Within r2SCAN, Ca₅Pd₄Au (P4/mmm, tetragonal) is found to have a Ca 3d PDOS at EF (states/eV/Ca atom) of 0.31, a Pd 4d PDOS at EF (states/eV/Pd atom) of 0.11 and an Au 5d PDOS at EF (states/eV/Au atom) of 0.043.
Ba2Ag5Al4Ge (Amm2) was studied in r2SCAN, where its Ba 5d PDOS at EF (states/eV/Ba atom) equals 0.52, its Ag 4d PDOS at EF (states/eV/Ag atom) equals 0.037, its Al 3p PDOS at EF (states/eV/Al atom) equals 0.28, its Ge 4s PDOS at EF (states/eV/Ge atom) equals 0.056 and its Ge 4p PDOS at EF (states/eV/Ge atom) equals 0.25.
Within r2SCAN, CaLa2Ag2 (P4/mbm) is found to have a Ca 3d PDOS at EF (states/eV/Ca atom) of 0.81, a La 5d PDOS at EF (states/eV/La atom) of 2.06, a La 4f PDOS at EF (states/eV/La atom) of 0.19 and an Ag 4d PDOS at EF (states/eV/Ag atom) of 0.053.
Within r2SCAN, VW₃Mo₆ (P2₁/m, monoclinic) is found to have a V 3d PDOS at EF (states/eV/V atom) of 0.54, a W 5d PDOS at EF (states/eV/W atom) of 0.32 and a Mo 4d PDOS at EF (states/eV/Mo atom) of 0.45.
Within r2SCAN, TaVPd6 (P4/mmm) is found to have a Ta 5d PDOS at EF (states/eV/Ta atom) of 0.51, a V 3d PDOS at EF (states/eV/V atom) of 1.02 and a Pd 4d PDOS at EF (states/eV/Pd atom) of 0.11.
Within r2SCAN, Mg₆Ga₁₂Sn (R3̄, rhombohedral) is found to have a Ga 4s PDOS at EF (states/eV/Ga atom) of 0.084, a Ga 4p PDOS at EF (states/eV/Ga atom) of 0.40, a Sn 5s PDOS at EF (states/eV/Sn atom) of 0.083 and a Sn 5p PDOS at EF (states/eV/Sn atom) of 0.34.
Within r2SCAN, Mg₂NiRhGe₂ (Ibam, orthorhombic) is found to have a Ni 3d PDOS at EF (states/eV/Ni atom) of 0.81, a Rh 4d PDOS at EF (states/eV/Rh atom) of 0.66, a Ge 4s PDOS at EF (states/eV/Ge atom) of 0.053 and a Ge 4p PDOS at EF (states/eV/Ge atom) of 0.61.
Within r2SCAN, CaMnN3 (Cmcm) is found to have a Ca 3d PDOS at EF (states/eV/Ca atom) of 0.074, a Mn 3d PDOS at EF (states/eV/Mn atom) of 0.64 and a N 2p PDOS at EF (states/eV/N atom) of 0.21.
Within r2SCAN+rVV10, TiMo₂Te₆ (C2/m, monoclinic) is found to have a Ti 3d PDOS at EF (states/eV/Ti atom) of 0.60, a Mo 4d PDOS at EF (states/eV/Mo atom) of 0.44, a Te 5s PDOS at EF (states/eV/Te atom) of 0.005 and a Te 5p PDOS at EF (states/eV/Te atom) of 0.26.
Within r2SCAN, TiFePdGa (F-43m) is found to have a Ti 3d PDOS at EF (states/eV/Ti atom) of 0.61, a Fe 3d PDOS at EF (states/eV/Fe atom) of 0.54, a Pd 4d PDOS at EF (states/eV/Pd atom) of 0.20, a Ga 4s PDOS at EF (states/eV/Ga atom) of 0.019 and a Ga 4p PDOS at EF (states/eV/Ga atom) of 0.19.
Within r2SCAN, Na₂Sr₆Rh (Fm3̄m, cubic) is found to have a Sr 4d PDOS at EF (states/eV/Sr atom) of 0.61 and a Rh 4d PDOS at EF (states/eV/Rh atom) of 0.11.
Within r2SCAN, Ca₃Ni₆RuB₂ (R3̄m, rhombohedral) is found to have a Ca 3d PDOS at EF (states/eV/Ca atom) of 0.28, a Ni 3d PDOS at EF (states/eV/Ni atom) of 0.63, a Ru 4d PDOS at EF (states/eV/Ru atom) of 2.20 and a B 2p PDOS at EF (states/eV/B atom) of 0.30.